the Mg₈PdAu₂ (001) surface in No. 71 (18.7-Å-thick slab) was studied in r²SCAN, where its electronic DOS in a window of about ±0.2 eV centered on the Fermi energy equals 0.379 states/eV per atom. Within HISS, the SrPdZnGa₂ (100) surface in No. 119 (6.6-Å-thick slab) is found to have an electronic DOS in a window of about ±0.2 eV centered on the Fermi energy of 0.245 states/eV per atom. Within LDA, the RbFeS₂ (001) surface in No. 15 (7.2-Å-thick slab) is found to have an electronic DOS in a window of about ±0.2 eV centered on the Fermi energy of 0.683 states/eV per atom, a spin polarization P close to the Fermi level of -44.65 % and a largest local magnetic moment (spin contribution) of 2.085 μB. Within HSE06, YZr₂N₃ in No. 164 is found to have an electronic DOS in a window of about ±0.2 eV centered on the Fermi energy of 0.227 states/eV per atom. Within PBEsol, a (100)-oriented film of Fe₂Pd₃Ni (thickness ≈ 12 Å, indexed as {112} in the underlying tetragonal cell, Ru substituted for the outermost Fe) is found to have an electronic DOS in a window of about ±0.2 eV centered on the Fermi energy of 1.059 states/eV per atom, a spin polarization P close to the Fermi level of -51.09 % and a largest local magnetic moment (spin contribution) of 3.134 μB. Within r²SCAN, a (110)-oriented film of Ti₂FeIn (about 8 Å thick, orientation given in the ordered crystal's axes, with cadmium in place of the outermost indium) is found to have an electronic DOS in a window of about ±0.2 eV centered on the Fermi energy of 0.885 states/eV per atom. Within r²SCAN, the (10-10) surface of RuRh in P-3m1 (9.3 Å film) is found to have an electronic DOS in a window of about ±0.2 eV centered on the Fermi energy of 1.341 states/eV per atom. Within r2SCAN+rVV10, the Ta₇Mo (100) surface in No. 139 (4.6-Å-thick slab) is found to have an electronic DOS in a window of about ±0.2 eV centered on the Fermi energy of 1.329 states/eV per atom.